[DFT (PBEsol)] actinium platinum iodide (AcPtI), atomically thin sheet: E_vac − E_VBM = 4.8 eV
[BEEF-vdW] Ga₅N₂P₂Sb in R3m, No. 160, (112̄0) surface, 3.6 Å film: E_vac − E_VBM = 5.5 eV
[rVV10] hafnium titanium tin sulfide (HfTiSnS₆) in Cm, No. 8, atomically thin sheet, 2 layers (remark: doubtful): E_vac − E_VBM = 6.6 eV
[vdW-DF3-opt2] ZnTa2O6 in P42/mnm, (100) surface, 4.7 Å film: E_vac − E_VBM = 7.8 eV